formula, symmetry, system, functional, remark, result
intermetallic Pd3In, "Pm-3m, No. 221", relaxed using the r2SCAN functional, HSE06, -, product ρλ of resistivity and mean free path (constant mean free path) 11.3 ×10⁻¹⁶ Ω m²
polarite (Pd2PbBi), -, "after r2SCAN structural relaxation, unit cell with b < a < c", r2SCAN with spin–orbit coupling, -, "product ρλ of resistivity and mean free path (constant mean free path, along a) 20.8 ×10⁻¹⁶ Ω m²; product ρλ of resistivity and mean free path (constant mean free path, along b) 20.9 ×10⁻¹⁶ Ω m²; product ρλ of resistivity and mean free path (constant mean free path, along c) 29.4 ×10⁻¹⁶ Ω m²; product ρλ of resistivity and mean free path (constant mean free path, from the conductivity's mean over directions) 23.1 ×10⁻¹⁶ Ω m²"
Ca2InN, Cmcm, "r2SCAN structure, axes a < c < b", HSE06, -, "product ρλ of resistivity and mean free path (constant mean free path, along a) 19.4 ×10⁻¹⁶ Ω m²; product ρλ of resistivity and mean free path (constant mean free path, along b) 619 ×10⁻¹⁶ Ω m²; product ρλ of resistivity and mean free path (constant mean free path, along c) 35.0 ×10⁻¹⁶ Ω m²; product ρλ of resistivity and mean free path (constant mean free path, from the conductivity's mean over directions) 36.7 ×10⁻¹⁶ Ω m²"
LuNi2Si2 (lutetium nickel silicide), "I4/mmm, No. 139", relaxed using the r2SCAN functional, PBEsol, -, "product ρλ of resistivity and mean free path (constant mean free path, along a) 11.4 ×10⁻¹⁶ Ω m²; product ρλ of resistivity and mean free path (constant mean free path, along c) 7.37 ×10⁻¹⁶ Ω m²; product ρλ of resistivity and mean free path (constant mean free path, from the conductivity's mean over directions) 9.66 ×10⁻¹⁶ Ω m²"
Li5Tl2, R-3m, r2SCAN structure, r2SCAN, -, "product ρλ of resistivity and mean free path (constant mean free path, along a) 12.7 ×10⁻¹⁶ Ω m²; product ρλ of resistivity and mean free path (constant mean free path, along c) 12.7 ×10⁻¹⁶ Ω m²; product ρλ of resistivity and mean free path (constant mean free path, from the conductivity's mean over directions) 12.7 ×10⁻¹⁶ Ω m²"
Cu2As (copper arsenide), "P4/nmm, No. 129", -, RPBE, not checked against measurements, "product ρλ of resistivity and mean free path (constant mean free path, along a) 9.85 ×10⁻¹⁶ Ω m²; product ρλ of resistivity and mean free path (constant mean free path, along c) 12.5 ×10⁻¹⁶ Ω m²; product ρλ of resistivity and mean free path (constant mean free path, averaged over directions) 10.6 ×10⁻¹⁶ Ω m²"
B2 YRh, Pm-3m, r2SCAN structure, LAK, -, product ρλ of resistivity and mean free path (constant mean free path) 14.7 ×10⁻¹⁶ Ω m²
NaLuPd6O8 (sodium lutetium palladium oxide), "Pm-3, No. 200", relaxed using the r2SCAN functional, r2SCAN with spin–orbit coupling, "it has a gap, or nearly one, in some functional, so may be no metal", product ρλ of resistivity and mean free path (constant mean free path) 105 ×10⁻¹⁶ Ω m²
EuGe2-type SrGe2, -, relaxed using the r2SCAN functional, PBEsol, -, "product ρλ of resistivity and mean free path (constant mean free path, along a) 53.3 ×10⁻¹⁶ Ω m²; product ρλ of resistivity and mean free path (constant mean free path, along c) 138 ×10⁻¹⁶ Ω m²; product ρλ of resistivity and mean free path (constant mean free path, from the conductivity's mean over directions) 67.0 ×10⁻¹⁶ Ω m²"
ScPt2Si, Cmcm, "r2SCAN structure, axes a < c < b", PBEsol, -, "product ρλ of resistivity and mean free path (constant mean free path, along a) 13.2 ×10⁻¹⁶ Ω m²; product ρλ of resistivity and mean free path (constant mean free path, along b) 33.4 ×10⁻¹⁶ Ω m²; product ρλ of resistivity and mean free path (constant mean free path, along c) 34.2 ×10⁻¹⁶ Ω m²; product ρλ of resistivity and mean free path (constant mean free path, from the conductivity's mean over directions) 22.2 ×10⁻¹⁶ Ω m²"
intermetallic La3HfBi5, "P63/mcm, No. 193", relaxed using the r2SCAN functional, HSE06, "without dispersion, so weakly bound layers or chains may lie too far apart", "product ρλ of resistivity and mean free path (constant mean free path, along a) 80.3 ×10⁻¹⁶ Ω m²; product ρλ of resistivity and mean free path (constant mean free path, along c) 21.1 ×10⁻¹⁶ Ω m²; product ρλ of resistivity and mean free path (constant mean free path, from the conductivity's mean over directions) 41.5 ×10⁻¹⁶ Ω m²"
Y3Os8B6, Fmmm, "r2SCAN structure, axes a < b < c", r2SCAN, -, "product ρλ of resistivity and mean free path (constant mean free path, along a) 15.1 ×10⁻¹⁶ Ω m²; product ρλ of resistivity and mean free path (constant mean free path, along b) 17.1 ×10⁻¹⁶ Ω m²; product ρλ of resistivity and mean free path (constant mean free path, along c) 15.1 ×10⁻¹⁶ Ω m²; product ρλ of resistivity and mean free path (constant mean free path, from the conductivity's mean over directions) 15.7 ×10⁻¹⁶ Ω m²"
Pt5ZnAs (platinum zinc arsenide), "P4/mmm, No. 123", relaxed using the r2SCAN functional, HSE06, -, "product ρλ of resistivity and mean free path (constant mean free path, along a) 15.1 ×10⁻¹⁶ Ω m²; product ρλ of resistivity and mean free path (constant mean free path, along c) 16.6 ×10⁻¹⁶ Ω m²; product ρλ of resistivity and mean free path (constant mean free path, from the conductivity's mean over directions) 15.5 ×10⁻¹⁶ Ω m²"
MgAuGa, P-62m, r2SCAN structure, HSE06, -, "product ρλ of resistivity and mean free path (constant mean free path, along a) 15.4 ×10⁻¹⁶ Ω m²; product ρλ of resistivity and mean free path (constant mean free path, along c) 11.9 ×10⁻¹⁶ Ω m²; product ρλ of resistivity and mean free path (constant mean free path, from the conductivity's mean over directions) 14.0 ×10⁻¹⁶ Ω m²"
BaSb3 (barium antimonide), "C2/m, No. 12", "crystal structure from r²SCAN, lattice constants ordered c < b < a", PBEsol, "without dispersion, so weakly bound layers or chains may lie too far apart", "product ρλ of resistivity and mean free path (constant mean free path, from the conductivity's mean over directions) 92.3 ×10⁻¹⁶ Ω m²"
intermetallic Ni3Sn, "Pmmn, No. 59", in the setting with a < b, PBEsol, not checked against measurements, "product ρλ of resistivity and mean free path (constant mean free path, along a) 8.65 ×10⁻¹⁶ Ω m²; product ρλ of resistivity and mean free path (constant mean free path, along b) 12.7 ×10⁻¹⁶ Ω m²; product ρλ of resistivity and mean free path (constant mean free path, along c) 9.64 ×10⁻¹⁶ Ω m²; product ρλ of resistivity and mean free path (constant mean free path, averaged over directions) 10.1 ×10⁻¹⁶ Ω m²"
LuNi2Ge2, I4/mmm, -, RPBE, not checked against measurements, "product ρλ of resistivity and mean free path (constant mean free path, along a) 12.7 ×10⁻¹⁶ Ω m²; product ρλ of resistivity and mean free path (constant mean free path, along c) 8.80 ×10⁻¹⁶ Ω m²; product ρλ of resistivity and mean free path (constant mean free path, averaged over directions) 11.1 ×10⁻¹⁶ Ω m²"
Cu3Au-type PtCu3, -, relaxed using the r2SCAN functional, r2SCAN, -, product ρλ of resistivity and mean free path (constant mean free path) 8.81 ×10⁻¹⁶ Ω m²
TiCu4, Pnma, "r2SCAN structure, axes b < a < c", LAK, -, "product ρλ of resistivity and mean free path (constant mean free path, along a) 17.6 ×10⁻¹⁶ Ω m²; product ρλ of resistivity and mean free path (constant mean free path, along b) 11.8 ×10⁻¹⁶ Ω m²; product ρλ of resistivity and mean free path (constant mean free path, along c) 21.7 ×10⁻¹⁶ Ω m²; product ρλ of resistivity and mean free path (constant mean free path, from the conductivity's mean over directions) 16.0 ×10⁻¹⁶ Ω m²"
L10 PdHg, -, relaxed using the r2SCAN functional, PBEsol, -, "product ρλ of resistivity and mean free path (constant mean free path, along a) 15.1 ×10⁻¹⁶ Ω m²; product ρλ of resistivity and mean free path (constant mean free path, along c) 9.25 ×10⁻¹⁶ Ω m²; product ρλ of resistivity and mean free path (constant mean free path, from the conductivity's mean over directions) 12.5 ×10⁻¹⁶ Ω m²"
Al, -, relaxed using the r2SCAN functional, PBEsol, -, product ρλ of resistivity and mean free path (constant mean free path) 5.03 ×10⁻¹⁶ Ω m²
Ti2SnC MAX phase, P63/mmc, -, r2SCAN, not checked against measurements, "product ρλ of resistivity and mean free path (constant mean free path, along a) 10.4 ×10⁻¹⁶ Ω m²; product ρλ of resistivity and mean free path (constant mean free path, along c) 26.9 ×10⁻¹⁶ Ω m²; product ρλ of resistivity and mean free path (constant mean free path, averaged over directions) 13.1 ×10⁻¹⁶ Ω m²"
ZrCo2Si2, I4/mmm, -, TASK, not checked against measurements, "product ρλ of resistivity and mean free path (constant mean free path, along a) 16.9 ×10⁻¹⁶ Ω m²; product ρλ of resistivity and mean free path (constant mean free path, along c) 8.66 ×10⁻¹⁶ Ω m²; product ρλ of resistivity and mean free path (constant mean free path, averaged over directions) 12.8 ×10⁻¹⁶ Ω m²"
intermetallic YCoAl2, "Cmcm, No. 63", r2SCAN-optimized geometry with lattice parameters a < c < b, PBEsol, -, "product ρλ of resistivity and mean free path (constant mean free path, along a) 10.8 ×10⁻¹⁶ Ω m²; product ρλ of resistivity and mean free path (constant mean free path, along b) 17.8 ×10⁻¹⁶ Ω m²; product ρλ of resistivity and mean free path (constant mean free path, along c) 12.3 ×10⁻¹⁶ Ω m²; product ρλ of resistivity and mean free path (constant mean free path, from the conductivity's mean over directions) 13.1 ×10⁻¹⁶ Ω m²"